Simulation summary

compound & symmetry & case & theory & remark & result \\
\hline
aluminum (Al) & Fm-3m & stretched along [111], otherwise unconstrained & DFT (r2SCAN) & past the first instability in r2SCAN & transverse strain (along [1-10], at 17.5% tensile strain) -2.7 %; transverse strain (along [1-10], at 20% tensile strain) -2.9 %; transverse strain (along [1-10], at 22.5% tensile strain) -3.1 %; transverse strain (along [1-10], at 25% tensile strain) -3.3 %; transverse strain (along [1-10], at 27.5% tensile strain) -3.4 %; transverse strain (along [1-10], at 30% tensile strain) -3.5 % \\
the reaction AlClI* → AlCl* + I* on Al-terminated θ-CuAl2(001) & - & - & harmonic transition-state theory on r²SCAN+rVV10//rev-vdW-DF2 & the same calculation in rev-vdW-DF2 missed its lab check on barriers; the saddle has no imaginary mode on a rigid slab & log10 of the forward rate constant in s⁻¹ (200 °C) 7.2; log10 of the forward rate constant in s⁻¹ (300 °C) 8.1; log10 of the forward rate constant in s⁻¹ (400 °C) 8.8; log10 of the backward rate constant in s⁻¹ (300 °C, per site at unit coverages) 9.3 \\
wurtzite GaN, 180° DW, (10-10) wall plane, V_N at the wall & - & inversion boundary IDB* with zigzag structure, defect with q = +3, periodic wall area 99 Å² per defect, wall moved without bending & PBEsol on r²SCAN+rVV10 geometries & not checked against measurements & barrier for the same area of wall without the defect 3.305 eV \\
CCCCC adsorbed at the Ni-terminated (100) face of δ-Ni2Si, with axes b < a < c & - & - & rev-vdW-DF2 & this method missed its lab check & formation energy (against CH4(g) and H2(g)) 9.81 eV \\